First-principles data

| formula | symmetry | theory | remark | highest Γ-point phonon frequency [cm⁻¹] |
|---|---|---|---|---|
| PtCuAl4 | P4/mmm | PET-MAD-S 1.6 (machine-learned potential) | without LO-TO splitting | 320 |
| AuCuSn2 | Pnnm | DFT (PBE) | without LO-TO splitting | 196 |